DFT results

gas-phase reaction Co(tBu-dad)2 → Co(tBu-dad) + tBu-dad, tBu-dad: 1,4-di-tert-butyl-1,4-diazabutadiene by ωB97M(2)//PBE0-D3(BJ) (remark: not checked against measurements; a ground state's spin is unsure) => bond dissociation enthalpy at 298 K 314.7 kJ/mol
gas-phase reaction AgCl(C2H4) → AgCl + C2H4 by ωB97M-V//PBE0-D3(BJ) (remark: not checked against measurements) => bond dissociation enthalpy at 298 K 102.9 kJ/mol, Gibbs energy of reaction at 298 K and 1 bar 62 kJ/mol, Gibbs energy of reaction at 500 K and 1 bar 32 kJ/mol, Gibbs energy of reaction at 700 K and 1 bar 4 kJ/mol
the gas-phase reaction AgCl(PMe3) → AgCl + PMe3 by PBE0-D3(BJ) (remark: not checked against measurements) => bond dissociation enthalpy at 298 K 185.2 kJ/mol, reaction entropy at 298 K and 1 bar 149 J/(mol K)
gas-phase reaction TaCl4(OSiMe3) → TaCl4 + OSiMe3 by r2SCAN-D4//PBE0-D3(BJ) (remark: not checked against measurements) => bond dissociation enthalpy at 298 K 457.4 kJ/mol